Computed values

When La1 Pd1 Si2 Zn1 (I-4m2, tetragonal) is calculated with r2SCAN, the density of states within about 0.2 eV of the Fermi level is 0.240 states/eV per atom.
When Ba2 Na1 Sr1 (F-43m, cubic) (lattice parameters set to Ba2SrCa values) is calculated with LAK, the density of states within about 0.2 eV of the Fermi level is 1.446 states/eV per atom.
When ScAlNAs (R3m) (on the lattice of GaAlNAs) is calculated with PBEsol, the density of states within about 0.2 eV of the Fermi level is 0.182 states/eV per atom.
We ran LDA on Au2 Cd1 Sn1 Te4 (I-42m, tetragonal) and found that its density of states within about 0.2 eV of the Fermi level is 0.144 states/eV per atom.
When P1 Pt5 Sn1 (P4/mmm, tetragonal) is calculated with WC, the density of states within about 0.2 eV of the Fermi level is 0.364 states/eV per atom.
We ran r2SCAN on La1 Zn4 (I4/mmm, tetragonal) and found that its density of states within about 0.2 eV of the Fermi level is 0.318 states/eV per atom, its Drude plasma energy (mean over directions) is 4.870 eV, its resistivity times mean free path, ρλ (mean over directions) is 16.70 10⁻¹⁶ Ω m², its resistivity times mean free path, ρλ (in the basal plane) is 19.71 10⁻¹⁶ Ω m² and its resistivity times mean free path, ρλ (along c) is 12.80 10⁻¹⁶ Ω m².
We ran HISS+SOC on C1 Si1 Sn6 (P3m1, trigonal) and found that its density of states within about 0.2 eV of the Fermi level is 0.118 states/eV per atom.
We ran HSE06 on D03 Fe3Ga (Fm-3m, cubic) (sheared by +6.75% between the [001] and [110] axes) and found that its density of states within about 0.2 eV of the Fermi level is 0.322 states/eV per atom.
When Mg3 Rh2 Sc3 (P-62m, hexagonal) is calculated with MS-PBEl, the density of states within about 0.2 eV of the Fermi level is 0.645 states/eV per atom.
When Ba2 Bi1 O6 (Fm-3m, cubic) is calculated with PBEsol (remark: doubtful: a missing or small moment may come from starting with too little spin, or none), the density of states within about 0.2 eV of the Fermi level is 1.348 states/eV per atom.
When Mo7 Ti1 (P4/mmm, tetragonal) is calculated with vdW-DF3-opt1, the density of states within about 0.2 eV of the Fermi level is 0.528 states/eV per atom.
We ran HISS on Ge2 N1 Y4 (I4/mmm, tetragonal) and found that its density of states within about 0.2 eV of the Fermi level is 0.627 states/eV per atom.
When YZnIn5 (P4/mmm) is calculated with PBEsol+SOC, the density of states within about 0.2 eV of the Fermi level is 0.415 states/eV per atom.
When LiS8 (P-1) is calculated with optB88-vdW (remark: doubtful: the cells may differ in a second way, such as a distortion that only some of them made, so their differences needn't come from the stated change), the density of states within about 0.2 eV of the Fermi level is 0.230 states/eV per atom.
When C3 Nb2 W1 (Amm2, orthorhombic) (lattice parameters set to WMo2C3 values) is calculated with HSE12s, the density of states within about 0.2 eV of the Fermi level is 0.428 states/eV per atom.
We ran HSE06 on Co2GaGe (Fm-3m) (+4.5% biaxial strain in the (001) plane, other dimensions held) and found that its density of states within about 0.2 eV of the Fermi level is 0.299 states/eV per atom, its spin polarisation near the Fermi level is -35.25 %, its largest spin moment on one atom is 1.206 μB, its energy relative to the unstrained cell is 49.11 meV/atom and its mean in-plane stress, positive in tension is 12.15 GPa.
When Al1 Ti1 (Cmme, orthorhombic) is calculated with r2SCAN, the density of states within about 0.2 eV of the Fermi level is 0.912 states/eV per atom, the mean Fermi velocity is 2.592 10⁵ m/s, the Drude plasma energy (mean over directions) is 4.322 eV and the resistivity times mean free path, ρλ (mean over directions) is 10.93 10⁻¹⁶ Ω m².
When Ag1 Ni1 Ti2 (P4/mmm, tetragonal) is calculated with PBEsol+SOC, the density of states within about 0.2 eV of the Fermi level is 1.248 states/eV per atom.
When Cu4 Er1 In1 (F-43m, cubic) (lattice parameters set to ErAuCu4 values) is calculated with WC, the density of states within about 0.2 eV of the Fermi level is 3.094 states/eV per atom, the spin polarisation near the Fermi level is -89.42 % and the largest spin moment on one atom is 2.527 μB.
We ran PBEsol+SOC on L10 TaIr and found that its density of states within about 0.2 eV of the Fermi level is 0.760 states/eV per atom and its mean Fermi velocity is 6.100 10⁵ m/s.
We ran r2SCAN+D3(BJ) on Ga1 In2 La3 (P-3m1, trigonal) (under uniaxial strain of -1.5% in the [11-20] direction) and found that its density of states within about 0.2 eV of the Fermi level is 0.492 states/eV per atom, its energy relative to the unstrained cell is 1.182 meV/atom and its uniaxial stress, positive in tension is -0.857 GPa.
When Cu2 Ga1 Mg1 (P4/mmm, tetragonal) (sheared by +3.6% between the [100] and [001] axes) is calculated with HSE06, the density of states within about 0.2 eV of the Fermi level is 0.234 states/eV per atom, the mean Fermi velocity is 11.77 10⁵ m/s, the energy relative to the unstrained cell is 3.508 meV/atom and the shear stress is 2.239 GPa.
We ran MGGAC on vanadium monocarbide (Cmcm, orthorhombic) and found that its density of states within about 0.2 eV of the Fermi level is 0.447 states/eV per atom and its mean Fermi velocity is 5.015 10⁵ m/s.
We ran optB88-vdW on Al2 Rh1 Ru1 (Fm-3m, cubic) and found that its density of states within about 0.2 eV of the Fermi level is 0.292 states/eV per atom and its mean Fermi velocity is 8.070 10⁵ m/s.